First-principles data

crystal & symmetry & system & functional & remark & result \\
\hline
Sc$_{4}$AsSe$_{3}$ & #65 & uniaxial strain ∥ [010]: +1.5% & DFT (r2SCAN) & - & longest distance from Se to its first shell of neighbours 2.885 Å; mean transverse strain -0.199 % \\
NbMoWSSe$_{5}$ & #8 & biaxial ε$_{∥}$ = +3.6%, (001) plane & r²SCAN+D3(BJ) & - & longest distance from Se to its first shell of neighbours 2.627 Å; strain normal to the (001) plane -1.618 % \\
HgZnSe2 & Cm & +0.75% uniaxial strain along [11-20] & hybrid DFT (HSE06) & - & longest distance from Se to its first shell of neighbours 2.649 Å; mean transverse strain -0.236 % \\
Cu$_{2}$SiSe$_{3}$ & #9 & biaxial ε$_{∥}$ = +1.5%, (100) plane & DFT (r2SCAN) & - & longest distance from Se to its first shell of neighbours 2.468 Å; strain normal to the (100) plane -0.951 % \\
RuSe4 & C2/m & -1.5% biaxial strain in the (001) plane & r²SCAN+rVV10 & - & longest distance from Se to its first shell of neighbours 2.531 Å; strain normal to the (001) plane 1.065 % \\
Mn$_{6}$S$_{4}$SeTe & #8 & uniaxial strain ∥ [001]: +1.5% & hybrid DFT (HSE06) & not the ground state & longest distance from Se to its first shell of neighbours 2.595 Å; mean transverse strain -0.532 % \\
Nb$_{2}$SeS & #8 & biaxial ε$_{∥}$ = +1%, (001) plane & DFT (r2SCAN) & - & longest distance from Se to its first shell of neighbours 2.711 Å; strain normal to the (001) plane -0.743 % \\
Sb$_{6}$TeSe$_{3}$ & #6 & biaxial ε$_{∥}$ = +2.4%, (100) plane & DFT (r2SCAN) & - & longest distance from Se to its first shell of neighbours 3.912 Å; strain normal to the (100) plane -1.199 % \\
Sn$_{3}$Se$_{4}$ & #12 & biaxial ε$_{∥}$ = -3%, (001) plane & DFT (r2SCAN) & - & longest distance from Se to its first shell of neighbours 3.034 Å; strain normal to the (001) plane 3.927 % \\
Mo$_{3}$S$_{2}$Se$_{4}$ & #8 & biaxial ε$_{∥}$ = +0.75%, (001) plane & r²SCAN+D3(BJ) & - & longest distance from Se to its first shell of neighbours 2.532 Å; strain normal to the (001) plane -0.233 % \\
ScSb$_{3}$Se$_{4}$Te$_{2}$ & #8 & uniaxial strain ∥ [010]: -2% & HSE06+D3 & - & longest distance from Se to its first shell of neighbours 3.286 Å \\
WMo$_{2}$S$_{2}$Se$_{4}$ & #8 & biaxial ε$_{∥}$ = -1.2%, (001) plane & HSE06+D3 & - & longest distance from Se to its first shell of neighbours 2.521 Å; strain normal to the (001) plane 0.842 % \\
CaMg$_{5}$Se$_{6}$ & #12 & biaxial ε$_{∥}$ = -0.8%, (100) plane & hybrid DFT (HSE06) & - & longest distance from Se to its first shell of neighbours 2.871 Å; strain normal to the (100) plane 0.483 % \\
Pb$_{2}$Cd$_{4}$Se$_{3}$Te$_{3}$ & #8 & at a pressure of 4.5 GPa & DFT-PBEsol & - & longest distance from Se to its first shell of neighbours 2.796 Å; change in volume -11.70 % \\
Nb2SnReSe8 & Cm & +2.25% uniaxial strain along [010] & r²SCAN+rVV10 & - & longest distance from Se to its first shell of neighbours 2.735 Å; mean transverse strain -0.728 % \\
Cu2CdGeSe2Te2 & C2 & -1.6% biaxial strain in the (010) plane & hybrid DFT (HSE06) & - & longest distance from Se to its first shell of neighbours 2.676 Å; strain normal to the (010) plane 1.883 % \\
Mg$_{8}$SeTe$_{7}$ & #42 & biaxial ε$_{∥}$ = +1.5%, (100) plane & hybrid DFT (HSE06) & - & longest distance from Se to its first shell of neighbours 2.627 Å; strain normal to the (100) plane -1.270 % \\
RbAu$_{2}$PSe$_{4}$ & #23 & biaxial ε$_{∥}$ = +2.25%, (001) plane & hybrid DFT (HSE06) & doubtful: two programs disagree under PBEsol & longest distance from Se to its first shell of neighbours 2.449 Å \\
Cd4SeTeS2 & Amm2, No. 38 & under biaxial strain of -1.6% in the (100) plane & DFT (r2SCAN) & - & longest distance from Se to its first shell of neighbours 2.670 Å; strain normal to the (100) plane 1.625 % \\
HfZrTi$_{2}$S$_{4}$Se$_{4}$ & #12 & at a pressure of 3 GPa & r²SCAN+D3(BJ) & - & longest distance from Se to its first shell of neighbours 2.639 Å; change in volume -6.904 % \\
HgZn$_{4}$SeTe$_{4}$ & #8 & at a pressure of 3 GPa & hybrid DFT (HSE06) & - & longest distance from Se to its first shell of neighbours 2.495 Å; change in volume -5.355 % \\
V$_{3}$Se$_{4}$ & #2 & uniaxial strain ∥ [100]: +0.75% & DFT-PBEsol & - & longest distance from Se to its first shell of neighbours 2.690 Å; mean transverse strain -0.155 % \\
Sb$_{2}$O$_{2}$Se & #71 & at a pressure of 1.5 GPa & DFT (r2SCAN) & - & longest distance from Se to its first shell of neighbours 2.854 Å; change in volume -1.715 % \\
AsSe$_{2}$ & #12 & at a pressure of 2 GPa & r²SCAN+D3(BJ) & - & longest distance from Se to its first shell of neighbours 2.680 Å; change in volume -6.738 % \\
TiSeS$_{4}$ & #10 & biaxial ε$_{∥}$ = -1.2%, (100) plane & HSE06+D3 & - & longest distance from Se to its first shell of neighbours 2.447 Å; strain normal to the (100) plane 0.644 % \\
La$_{8}$Pt$_{2}$Se$_{2}$TeS$_{3}$ & #12 & biaxial ε$_{∥}$ = -1.5%, (100) plane & DFT (r2SCAN) & - & longest distance from Se to its first shell of neighbours 3.113 Å; strain normal to the (100) plane 0.795 % \\
Ta2Se3 & P21/m & +1.5% biaxial strain in the (100) plane & DFT (r2SCAN) & - & longest distance from Se to its first shell of neighbours 3.142 Å; strain normal to the (100) plane -0.782 % \\
Bi$_{4}$Se$_{7}$S & #8 & uniaxial strain ∥ [010]: -0.8% & r²SCAN+D3(BJ) & - & longest distance from Se to its first shell of neighbours 2.947 Å; mean transverse strain 0.201 % \\
PbCd4Se5 & Imm2 & -3% uniaxial strain along [001] & hybrid DFT (HSE06) & - & longest distance from Se to its first shell of neighbours 2.988 Å; mean transverse strain 1.278 % \\
Ge4SeTe3 & Cm & -3.6% biaxial strain in the (001) plane & hybrid DFT (HSE06) & - & longest distance from Se to its first shell of neighbours 2.803 Å; strain normal to the (001) plane 7.219 % \\
BaCa$_{4}$Te$_{3}$Se$_{2}$ & #8 & biaxial ε$_{∥}$ = +1.2%, (010) plane & hybrid DFT (HSE06) & - & longest distance from Se to its first shell of neighbours 3.269 Å; strain normal to the (010) plane -0.777 % \\
C$_{26}$H$_{18}$Se$_{2}$ & #2 & at a pressure of 2 GPa & r²SCAN+D3(BJ) & - & longest distance from Se to its first shell of neighbours 1.927 Å; change in volume -11.17 % \\